Task: estimate the DFT-r2SCAN result for the (101) surface of La3CAs (Pnma).
Answer: surface energy per unit area 0.74 J m⁻²

Q: What does DFT-r2SCAN give for the (201) surface of CuSbTe (Pnma)?
A: The surface energy per unit area is 0.36 J m⁻².

Task: estimate the r²SCAN+rVV10 result for the LiRuZnSb(111) surface (F4̄3m, No. 216).
Answer: surface energy per unit area 0.95 J m⁻²

Task: estimate the r²SCAN+U result for the Ca₇BeMn₈Te₈O₄₈(001) surface (P1, No. 1) (remark: may be polar).
Answer: surface energy per unit area 1.07 J m⁻²

Task: estimate the r²SCAN+rVV10 result for the Rb₂CrSe₃(111̄) surface (C2/m, No. 12).
Answer: surface energy per unit area 0.23 J m⁻²

Task: estimate the DFT-r2SCAN result for the LaAgAl₃(110) surface (I4mm, No. 107).
Answer: surface energy per unit area 1.26 J m⁻²

Q: What does DFT-r2SCAN give for the PbCu₅Pt₂O₁₂(111) surface (Pn3̄, No. 201)?
A: The surface energy per unit area is 1.12 J m⁻².

Task: estimate the DFT-r2SCAN result for the Fe₃AlN₄(114) surface (P4̄m2, No. 115).
Answer: surface energy per unit area 1.95 J m⁻²

Task: estimate the r²SCAN+rVV10 result for the YGa₃Te₆(21̄1̄1) surface (P3̄1c, No. 163).
Answer: surface energy per unit area 0.37 J m⁻²

Q: What does DFT-r2SCAN give for the (130) surface of Pt2CuB (Cmcm)?
A: The surface energy per unit area is 1.31 J m⁻².

Task: estimate the DFT-PBEsol result for the (211) surface of RbNi2P4 (I4/mmm) (no spin).
Answer: surface energy per unit area 0.65 J m⁻²

Task: estimate the DFT-r2SCAN result for the zinc tungstate(110) surface (P4̄3m, No. 215).
Answer: surface energy per unit area 0.68 J m⁻²

Task: estimate the DFT-r2SCAN result for the MnCo₃Al₄(101̄1) surface (R3̄m, No. 166).
Answer: surface energy per unit area 2.08 J m⁻²

Q: What does r²SCAN+U+rVV10 give for the TaVO₅(112̄) surface (C2/c, No. 15)?
A: The surface energy per unit area is 0.86 J m⁻².

Q: What does DFT-r2SCAN give for the (101) surface of MgTa2O4 (Pnnm)?
A: The surface energy per unit area is 1.86 J m⁻².

Q: What does r²SCAN+rVV10 give for the Cd₃SnTe₅(011) surface (P1, No. 1)?
A: The surface energy per unit area is 0.37 J m⁻².